PET-OMat-S (machine-learned potential) predicts that RuNi3Si4 [#146] has an average volume per atom of 11.8 Å³/atom.